First-principles data

With r2SCAN with HSE06 band edges, we obtain for β-Ga2O3(100) covered by MoNi4 (remark: this method failed its lab check) an electron Schottky barrier of 0.39 eV and a hole Schottky barrier of 3.79 eV.
With r2SCAN+rVV10 with HSE06 band edges, we obtain for Pm-3m HfRu(100) on P-31m SrSb2O6(10-12) (remark: this method failed a lab check: a barrier's change between two metals on one substrate) an electron Schottky barrier of 0.18 eV and a hole Schottky barrier of 4.67 eV.
Calculations on NbZn3 on AlN(000-1) with r2SCAN with HSE06 band edges (remark: this method failed its lab check) yield an electron Schottky barrier of 3.48 eV and a hole Schottky barrier of 2.13 eV.
Calculations on GaN(10-10) covered by V3Ir with r2SCAN with HSE06 band edges (remark: this method failed its lab check) yield an electron Schottky barrier of 0.53 eV and a hole Schottky barrier of 2.63 eV.
Calculations on ZnSe(111)A with a Ti2GaN(0001) overlayer with r2SCAN+rVV10 with HSE06 band edges (remark: this method failed a lab check: a barrier's change between two metals on one substrate) yield an electron Schottky barrier of 0.17 eV and a hole Schottky barrier of 2.17 eV.
With r2SCAN+rVV10 with HSE06 band edges, we obtain for Dy2O3(110) with a TbAs(100) overlayer (remark: this method failed a lab check: a barrier's change between two metals on one substrate; 4f levels left out) an electron Schottky barrier of 1.72 eV and a hole Schottky barrier of 3.77 eV.
Calculations on AlSb(110) covered by NiSi2 with r2SCAN with HSE06 band edges (remark: this method failed a lab check: a barrier's change between two contacts on one III–V crystal; this method failed a lab check: a barrier's change between two nitrides or other such compounds on Si or Ge) yield an electron Schottky barrier of 0.91 eV and a hole Schottky barrier of 0.66 eV.
With r2SCAN+rVV10 with HSE06 band edges, we obtain for AlInN2(010) [wurtzite (10-10)] with a LaCu2(10-11) overlayer (remark: this method failed a lab check: a barrier's change between two metals on one substrate) an electron Schottky barrier of 0.62 eV and a hole Schottky barrier of 1.89 eV.
Calculations on cubic C(110) with a CoSi(110) overlayer with r2SCAN+rVV10 with HSE06 band edges (remark: this method failed a lab check: a barrier's change between two metals on one substrate) yield an electron Schottky barrier of 4.28 eV and a hole Schottky barrier of 1.03 eV.
Calculations on P63/mmc Zr2InN(0001) on I41/a SrWO4(101) with r2SCAN+rVV10 with HSE06 band edges (remark: this method failed a lab check: a barrier's change between two metals on one substrate) yield an electron Schottky barrier of 1.52 eV and a hole Schottky barrier of 4.43 eV.
Calculations on the a-SnO2/4H-SiC interface with r2SCAN with hybrid band edges (remark: a learned potential made the glass; this method failed a lab check: barrier for electrons) yield a conduction-band offset ΔEc (insulator relative to the semiconductor) of -2.312 eV.
With r2SCAN with HSE06 band edges, we obtain for SiGe(110) covered by ScPt3 (remark: this method failed its lab check) an electron Schottky barrier of 0.77 eV and a hole Schottky barrier of 0.26 eV.
With r2SCAN with HSE06 band edges, we obtain for Si(110) covered by ZrB2 (remark: this method failed its lab check) an electron Schottky barrier of 0.39 eV and a hole Schottky barrier of 0.72 eV.
Calculations on CuGaTe2(110) with a hexagonal C(0001) overlayer with r2SCAN+rVV10 with HSE06 band edges (remark: this method failed a lab check: a barrier's change between two metals on one substrate) yield an electron Schottky barrier of 0.59 eV and a hole Schottky barrier of 0.60 eV.
With r2SCAN+rVV10 with HSE06 band edges, we obtain for tetragonal PbTiO3(100) with a TiW(100) [bcc (100)] overlayer (remark: this method failed a lab check: a barrier's change between two metals on one substrate) an electron Schottky barrier of 0.26 eV and a hole Schottky barrier of 2.60 eV.
Calculations on 1L-arsenene supported on VS2 with r2SCAN+rVV10 with HSE06 band edges (remark: this method failed a lab check: a barrier's change between two contacts, against spectra) yield an electron Schottky barrier of 1.57 eV and a hole Schottky barrier of 0.535 eV.
With r2SCAN with HSE06 band edges, we obtain for TiRe on AlGaN2(000-1) (remark: this method failed its lab check) an electron Schottky barrier of 1.53 eV and a hole Schottky barrier of 2.65 eV.
With r2SCAN with HSE06 band edges, we obtain for PdIn on AlN(0001) (remark: this method failed its lab check) an electron Schottky barrier of 2.65 eV and a hole Schottky barrier of 2.95 eV.
With r2SCAN with HSE06 band edges, we obtain for AlGaSb2(001) covered by La (remark: this method failed a lab check: a barrier's change between two contacts on one III–V crystal; this method failed a lab check: a barrier's change between two nitrides or other such compounds on Si or Ge) an electron Schottky barrier of 0.00 eV and a hole Schottky barrier of 0.85 eV.
Calculations on Er2Pt on 3C-SiC(001) with r2SCAN with HSE06 band edges (remark: this method failed its lab check; 4f levels left out) yield an electron Schottky barrier of 0.50 eV and a hole Schottky barrier of 1.72 eV.
Calculations on titanium replacing nickel at the NiSi0.5Ge0.5(10-1)-on-Si0.5Ge0.5(111) interface (1.88×10¹⁴ cm⁻²) with r2SCAN (remark: a lone dopant may differ; an idealized interface; this method failed its lab check) yield an n-type SBH of 0.53 eV and a Schottky barrier height for holes of 0.07 eV.
Calculations on Pm-3m LaSn3(100) on P-43m Cu3TaS4(100) with r2SCAN+rVV10 with HSE06 band edges (remark: this method failed a lab check: a barrier's change between two metals on one substrate) yield an electron Schottky barrier of 0.62 eV and a hole Schottky barrier of 2.22 eV.
With r2SCAN+rVV10 with HSE06 band edges, we obtain for bixbyite-type In2O3(110) covered by Nb(110) an electron Schottky barrier of -0.56 eV.
With r2SCAN+rVV10 with HSE06 band edges, we obtain for ZnO(10-10) with a bcc W(100) overlayer (remark: this method failed a lab check: a barrier's change between two metals on one substrate) an electron Schottky barrier of -0.11 eV and a hole Schottky barrier of 2.63 eV. Measurements on W on ZnO find a Schottky barrier for electrons of 0.49 eV ((0001) face, UV ozone cleaned, air exposed; ideality factor 3.2, I-V).